DFT results

HSE06-D3(BJ)//r2SCAN+rVV10 predicts that the reaction Ga* + 3 F* + 2 HNMe2(g) → Ga vacancy + GaF(NMe2)2(g) + 2 HF(g) at a top Ga atom (originally bonded to 6 F) on hexacoordinate site on the (01-12) face of GaF3 (in-plane supercell area: 2.01 nm2) (remark: r2SCAN+rVV10 missed its lab check on which materials etch) has an overall reaction energy per removed atom of 4.78 eV.

RPBE//r2SCAN+rVV10 gives the reaction Al* + 3 F* + 2 pyridine(g) → Al vacancy + AlF3(py)2(g) (py = pyridine) at a top Al atom (originally bonded to 5 F) on AlF3 in amorphous form (in-plane supercell area: 1.39 nm2) (remark: not checked against measurements; one site of one small amorphous model) an overall reaction energy per removed atom of 0.49 eV.